Calculated properties

Q: What does DFT (r2SCAN) give for Cu₂ZnSnSe₂S₂ (No. 42)?
A: The vibrational free energy (50 K) is 31 meV/atom, the vibrational free energy (100 K) is 26 meV/atom, the vibrational free energy (200 K) is 5 meV/atom, the vibrational free energy (298 K) is -26 meV/atom, the vibrational free energy (600 K) is -165 meV/atom and the vibrational free energy (1000 K) is -408 meV/atom.

Q: What does HSE06 + spin-orbit coupling give for electrons in rock-salt NaF (Fm-3m)?
A: The Seebeck coefficient at 900 K (doping 1e+18 per cm³) is -563 μV/K, the Seebeck coefficient at 900 K (doping 1e+19 per cm³) is -366 μV/K and the Seebeck coefficient at 900 K (doping 1e+20 per cm³) is -180 μV/K.

Q: What does HSE06 + spin-orbit coupling give for holes in Ag₂In₂GeSe₆ (No. 9)?
A: The highest power factor over relaxation time (300 K) is 7.0 ×10¹⁰ W/(m K² s), the highest power factor over relaxation time (600 K) is 17 ×10¹⁰ W/(m K² s) and the highest power factor over relaxation time (900 K) is 25 ×10¹⁰ W/(m K² s).

Q: What does PBEsol + spin-orbit coupling give for CeRh3 (Pm-3m)?
A: The plasma energy is 5.5 eV, the root mean square Fermi speed is 0.48 ×10⁶ m/s, the coupling weighted logarithmic mean phonon energy is 15 meV, the coupling weighted root mean square phonon energy is 16 meV, the lambda times mean square phonon energy is 78 meV² and the phonon energy below which half of lambda lies is 16 meV.

Task: estimate the r2SCAN + spin-orbit coupling result for electron transport in CaCu₂F₈ (No. 97).
Answer: Seebeck coefficient at 300 K (doping 1e+18 per cm³) -734 μV/K, Seebeck coefficient at 300 K (doping 1e+19 per cm³) -536 μV/K, Seebeck coefficient at 300 K (doping 1e+20 per cm³) -339 μV/K and Seebeck coefficient at 300 K (doping 1e+21 per cm³) -152 μV/K

Q: What does r2SCAN+U and HSE06 give for Co₃(BO₃)₂ kotoite?
A: The strongest infrared line is 1243 cm-1, the strongest infrared line's intensity is 2867 km/mol, the total infrared intensity is 7974 km/mol and the highest polar longitudinal frequency is 1396 cm-1.

Task: estimate the DFT (r2SCAN) result for Al3O3N (R-3m) (at 300 K).
Answer: lattice thermal conductivity within one 100 nm grain (a) 20 W/(m K), lattice thermal conductivity within one 100 nm grain (b) 20 W/(m K) and lattice thermal conductivity within one 100 nm grain (c) 23 W/(m K)

Task: estimate the r2SCAN+U result for SnVO4 (Cmmm) (at 600 K).
Answer: cubic forces at classical thermal displacements percent of harmonic 19, four phonon percent of heat carrying phonons scattering 10 and tunnelling percent of conductivity 7

Task: estimate the DFT (r2SCAN) result for ZnGeO3 (Pnma).
Answer: mean on site force constant (Zn) 151 N/m, mean on site force constant (Ge) 392 N/m and mean on site force constant (O) 242 N/m

Q: What does r2SCAN + spin-orbit coupling give for CdGaAsS (No. 160) (remark: The undoped crystal's own electrons and holes change the coefficient by 10 μV/K or more up to 10¹⁸ per cm³ at 900 K, and the second set's often at heavier doping and lower temperature too. Those values hang on the gap, and on giving electrons and holes the same relaxation time. r2SCAN usually makes a gap too narrow. HSE06 gives these bands a gap of 1.30 eV)?
A: The undoped Seebeck coefficient with scattering by density of states (600 K) is -765 μV/K and the undoped Seebeck coefficient with scattering by density of states (900 K) is -510 μV/K.

Task: estimate the r2SCAN + spin-orbit coupling result for electron transport in MgCdZn₂Te₄ (No. 121).
Answer: highest power factor over relaxation time (with a coefficient of at least 100 microvolt per K, 300 K) 1.5 ×10¹⁰ W/(m K² s) and highest power factor over relaxation time (with a coefficient of at least 100 microvolt per K, 600 K) 5.4 ×10¹⁰ W/(m K² s)

Task: estimate the r2SCAN + spin-orbit coupling result for Hf₂ZrPd₄Sb₄ (No. 121) (remark: The undoped crystal's own electrons and holes change the coefficient by 10 μV/K or more up to 10¹⁹ per cm³ at 900 K, and the second set's often at heavier doping and lower temperature too. Those values hang on the gap, and on giving electrons and holes the same relaxation time. HSE06 gives these bands a gap of 0.93 eV).
Answer: undoped conductivity over relaxation time (600 K) 0.0042 ×10¹⁸ per Ω m s and undoped conductivity over relaxation time (900 K) 0.12 ×10¹⁸ per Ω m s

Q: What does r2SCAN + spin-orbit coupling give for ordered ZnSe₀.₇₅S₀.₂₅ (No. 160)?
A: The undoped Seebeck coefficient (900 K) is -744 μV/K.

Q: What does HSE06 + spin-orbit coupling give for electron transport in langasite-type Ba₃Ga₂Ge₄O₁₄?
A: The highest power factor over relaxation time (300 K) is 2.5 ×10¹⁰ W/(m K² s), the highest power factor over relaxation time (600 K) is 6.9 ×10¹⁰ W/(m K² s) and the highest power factor over relaxation time (900 K) is 13 ×10¹⁰ W/(m K² s).

Q: What does r2SCAN + spin-orbit coupling give for electron transport in Ba₃SiO₅ (No. 215)?
A: The highest power factor over relaxation time (with a coefficient of at least 100 microvolt per K, 900 K) is 11 ×10¹⁰ W/(m K² s).

Q: What does r2SCAN + spin-orbit coupling give for holes in YAg(CO₃)₂ (No. 15) (remark: The holes are so heavy that they may hop rather than move in bands, which the calculation assumes)?
A: The Seebeck coefficient at 600 K (doping 1e+18 per cm³) is 837 μV/K, the Seebeck coefficient at 600 K (doping 1e+19 per cm³) is 638 μV/K, the Seebeck coefficient at 600 K (doping 1e+20 per cm³) is 440 μV/K and the Seebeck coefficient at 600 K (doping 1e+21 per cm³) is 239 μV/K.

Q: What does DFT (r2SCAN) give for BaCoOS (No. 63) (at T = 600 K)?
A: The lattice thermal conductivity (a) is 1.8 W/(m K), the lattice thermal conductivity (b) is 1.4 W/(m K) and the lattice thermal conductivity (c) is 2.1 W/(m K).

Task: estimate the r2SCAN + spin-orbit coupling result for holes in SrS₃ (No. 113).
Answer: Seebeck coefficient at 600 K (doping 1e+18 per cm³) 795 μV/K, Seebeck coefficient at 600 K (doping 1e+19 per cm³) 596 μV/K, Seebeck coefficient at 600 K (doping 1e+20 per cm³) 399 μV/K and Seebeck coefficient at 600 K (doping 1e+21 per cm³) 207 μV/K

Q: What does hybrid DFT (HSE06) give for Sr3La(CN2)2F5 (Cm)?
A: The electronic permittivity is 2.97, the refractive index is 1.72, the birefringence is 0.199, the reflectance below the gap is 0.070 and the electronic polarisability is 20.4 Å³ per formula unit.

Task: estimate the DFT (r2SCAN) result for LiNbO3-type ZnSnO₃ (at T = 300 K).
Answer: cubic forces at classical thermal displacements percent of harmonic 15, four phonon percent of heat carrying phonons scattering 14 and tunnelling percent of conductivity 5

Q: What does r2SCAN+rVV10 give for KYGeS₄ (No. 4) (at T = 600 K)?
A: The cubic forces at classical thermal displacements percent of harmonic is 26, the four phonon percent of heat carrying phonons scattering is 20 and the tunnelling percent of conductivity is 33.

Task: estimate the DFT (r2SCAN) result for Ga₂GeO₄ (No. 40).
Answer: largest Pockels coefficient 4.88 pm/V, largest n3r 34.1 pm/V and largest n3r over the permittivity along the field 3.23 pm/V

Q: What does HSE06 + spin-orbit coupling give for holes in half-Heusler LiZnSb?
A: The Seebeck coefficient at 600 K (doping 1e+18 per cm³) is 478 μV/K, the Seebeck coefficient at 600 K (doping 1e+19 per cm³) is 285 μV/K and the Seebeck coefficient at 600 K (doping 1e+20 per cm³) is 123 μV/K.

Q: What does DFT (r2SCAN) give for ZrNi4P2 (P42/mnm)?
A: The percent change of axes for 1 percent of volume (a) is 0.37 and the percent change of axes for 1 percent of volume (c) is 0.27.

Q: What does r2SCAN + spin-orbit coupling give for holes in CaMgP₂Se₆ (No. 146)?
A: The Seebeck coefficient at 300 K (doping 1e+18 per cm³) is 655 μV/K, the Seebeck coefficient at 300 K (doping 1e+19 per cm³) is 457 μV/K, the Seebeck coefficient at 300 K (doping 1e+20 per cm³) is 261 μV/K and the Seebeck coefficient at 300 K (doping 1e+21 per cm³) is 81 μV/K.

Task: estimate the r2SCAN+U+rVV10 result for In₂CrF₅ (No. 2).
Answer: isochoric specific heat at 298 K 0.465 J/(g K)

Task: estimate the DFT (r2SCAN) result for Mg₃MoO₆ (No. 146) (at T = 600 K).
Answer: frequency below which heat is carried (50%) 82 cm-1 and frequency below which heat is carried (90%) 245 cm-1

Q: What does DFT (r2SCAN) give for Ag₃PO₄ (No. 31)?
A: The mean phonon frequency (Ag) is 79 cm-1, the mean phonon frequency (P) is 604 cm-1 and the mean phonon frequency (O) is 470 cm-1.

Q: What does r2SCAN+rVV10 give for SrAl₂Sb₂ (No. 166) (at T = 300 K)?
A: The lattice thermal conductivity (a) is 11 W/(m K), the lattice thermal conductivity (b) is 11 W/(m K) and the lattice thermal conductivity (c) is 8.9 W/(m K).

Task: estimate the r2SCAN+rVV10 and r2SCAN result for Al3AsSe3 (Cm) (remark: signs depend on the cell's orientation).
Answer: piezoelectric strain coefficient (d11) 1.8 pC/N, piezoelectric strain coefficient (d12) 0.5 pC/N, piezoelectric strain coefficient (d13) -0.5 pC/N, piezoelectric strain coefficient (d15) 4.0 pC/N, piezoelectric strain coefficient (d24) 1.7 pC/N and piezoelectric strain coefficient (d26) 3.9 pC/N

Task: estimate the r2SCAN + spin-orbit coupling result for electrons in BaHI (P4/nmm).
Answer: highest power factor over relaxation time (300 K) 3.1 ×10¹⁰ W/(m K² s), highest power factor over relaxation time (600 K) 8.8 ×10¹⁰ W/(m K² s) and highest power factor over relaxation time (900 K) 17 ×10¹⁰ W/(m K² s)

Task: estimate the r2SCAN+rVV10 and r2SCAN result for Ga3AsSe3 (Cm).
Answer: electron Frohlich coupling 0.313, electron polaron binding 7.8 meV, electron polaron mass 0.13 m_e, hole Frohlich coupling 0.856, hole polaron binding 22 meV and hole polaron mass 0.94 m_e